| compound | space group | system | functional | calculated band gap [eV] |
|---|---|---|---|---|
| GaIn2Mg5 | I4/mmm, no. 139 | (100) facet, slab thickness = 4.5 Å | DFT-HSE06 | 0.00 |
| MgZnSnHgTe4 | C2 | - | DFT-HSE06 | 1.19 |
| SnCuRhTi | F-43m, no. 216 | - | DFT-HSE06 | 0.30 |
| RuMo2TiN4 | P-3m1, no. 164 | (11-20) facet, slab thickness = 7.1 Å | DFT-HSE06 | 0.00 |
| Sc3Ga5N8 | I-4m2 | - | DFT-HSE06 | 3.38 |
| Y4ZnC2Bi | P-6m2, no. 187 | (11-20) facet, slab thickness = 9.1 Å | DFT-PBEsol | 0.00 |
| BiAuCs2 | Cmcm, no. 63 | - | DFT-HSE06 | 1.34 |
| BiTi | P4/nmm, no. 129 | 2D sheet, 2-layer slab | PBEsol+DMFT | 0.00 |
| IrNi3Se8 | P-3m1 | - | HSE06+D3(BJ) | 0.00 |
| BaSr2CaS4 | Cmmm | - | WC | 2.16 |
| AgIrMoW | - | (001)-oriented film, approximately 10 Å thick, indexed in the ordered unit cell, with Ru on the outermost Mo sites | DFT-HSE06 | 0.00 |
| CuIr2Nb | I4/mmm, no. 139 | (100) facet, slab thickness = 3.9 Å | DFT-HSE06 | 0.00 |
| PdN2O6 | P21/c, no. 14 | - | DFT-HSE06 | 3.54 |
| Hf5Co4Pd | P4/mmm | (101) surface, 9.2 Å film | DFT-HSE06 | 0.00 |
| RbCl2 | I4/mmm, no. 139 | (100) facet, slab thickness = 6.7 Å | HISS | 3.70 |
| chromium dibromide (CrBr2) | P42/mnm, no. 136 | (001) facet, slab thickness = 5.6 Å | HISS | 2.55 |